PET-MAD-S 1.6 (machine-learned potential) predicts that Mg$_{4}$Cd$_{2}$STe$_{5}$ [P3m1] has an elastic constant C44 of 20.66 GPa, a Poisson's ratio (Hill average) of 0.301, a longitudinal speed of sound in a polycrystal of 3.888 km/s, a transverse speed of sound in a polycrystal of 2.074 km/s and an elastic Debye temperature of 234.3 K.
HSE06 predicts that caesium hexafluorouranate(V) [R$\bar{3}$] has an elastic constant C44 of 2.96 GPa, a largest spin moment on one atom of 0.855 μB, a Poisson's ratio (Hill average) of 0.228, a longitudinal speed of sound in a polycrystal of 1.725 km/s, a transverse speed of sound in a polycrystal of 1.024 km/s and an elastic Debye temperature of 121.8 K.
LDA gives MgAu2Ga [Fm-3m] an elastic constant C44 of 38.26 GPa and a Poisson's ratio (Hill average) of 0.449.
PBEsol gives MgPbSe2 [P4/mmm] an elastic constant C44 of 21.36 GPa, a Poisson's ratio (Hill average) of 0.260, a longitudinal speed of sound in a polycrystal of 3.938 km/s, a transverse speed of sound in a polycrystal of 2.242 km/s and an elastic Debye temperature of 253.8 K.
PET-OMat-S (machine-learned potential) gives Al$_{7}$P$_{2}$As$_{3}$Sb$_{2}$ [R3m] an elastic constant C44 of 31.79 GPa, a Poisson's ratio (Hill average) of 0.261, a Vickers hardness (empirical estimate) of 5.391 GPa, a longitudinal speed of sound in a polycrystal of 5.633 km/s, a transverse speed of sound in a polycrystal of 3.202 km/s and an elastic Debye temperature of 364.9 K.
MACE-MPA-0 (machine-learned potential) predicts that MnRh$_{2}$Cd$_{4}$ [P4/mmm] has an elastic constant C44 of 47.13 GPa, a Poisson's ratio (Hill average) of 0.400, a longitudinal speed of sound in a polycrystal of 3.587 km/s, a transverse speed of sound in a polycrystal of 1.463 km/s and an elastic Debye temperature of 184.3 K.
PET-OMat-S (machine-learned potential) gives CsKGe$_{2}$Sb$_{2}$ [P3m1] an elastic constant C44 of 13.16 GPa, a Poisson's ratio (Hill average) of 0.248, a longitudinal speed of sound in a polycrystal of 3.084 km/s, a transverse speed of sound in a polycrystal of 1.785 km/s and an elastic Debye temperature of 179.6 K.
r²SCAN gives CdCr2SnO6 [R3] an elastic constant C44 of 92.87 GPa, a largest spin moment on one atom of 2.603 μB, a Poisson's ratio (Hill average) of 0.300, a longitudinal speed of sound in a polycrystal of 6.905 km/s, a transverse speed of sound in a polycrystal of 3.690 km/s and an elastic Debye temperature of 551.2 K.
MEAM (force field) predicts that Fe$_{3}$Co$_{4}$ [I4/mmm] has an elastic constant C44 of 158.3 GPa, a Poisson's ratio (Hill average) of 0.327, a longitudinal speed of sound in a polycrystal of 6.264 km/s, a transverse speed of sound in a polycrystal of 3.177 km/s and an elastic Debye temperature of 468.7 K.
rev-vdW-DF2 predicts that Ca$_{2}$MnBr$_{6}$ [R$\bar{3}$] has an elastic constant C44 of 5.49 GPa, a largest spin moment on one atom of 4.401 μB and a Poisson's ratio (Hill average) of 0.271.
rev-vdW-DF2 predicts that TiZrSnSe$_{6}$ [P312] has an elastic constant C44 of 10.70 GPa and a Poisson's ratio (Hill average) of 0.280.
r²SCAN gives K$_{2}$MnBr$_{4}$ [I4/mmm] (constrained to the Rb$_{2}$MnBr$_{4}$ lattice) an elastic constant C44 of 6.15 GPa, a largest spin moment on one atom of 4.630 μB, a Poisson's ratio (Hill average) of 0.263, a longitudinal speed of sound in a polycrystal of 2.832 km/s, a transverse speed of sound in a polycrystal of 1.606 km/s and an elastic Debye temperature of 163.0 K.